Crystal, System, Theory, Remark, Result
m-zirconia, "(Y_Zr + Ga_Zr) complex, charge -2, atom: O with 1 Ga at 1.91 Å, 1 Zr at 2.08 Å and 1 Y at 2.22 Å, 1.9 Å from the defect", DFT-r2SCAN, -, Bader charge of O (ground state) -1.33 e; change in the Bader charge of O (from the perfect crystal) -0.03 e
amorphous Ta2O5 between TiN(001) electrodes with 5.2 more O per nm², added O atom (bonded to 2 Ti at 1.82 to 1.95 Å and 1 Ta at 2.18 Å; 1.8 Å into the amorphous Ta2O5 from the electrode's outer plane) at interstitial O (1.8 Å into the amorphous Ta2O5 from the electrode's outer plane) in a stack, DFT-r2SCAN, one small model of the interface; includes a wider rearrangement of the stack, Bader charge of O (ground state) -1.11 e; gain of electrons on the atom with a core hole (in the bands within about 1 eV of the Fermi level) 0.00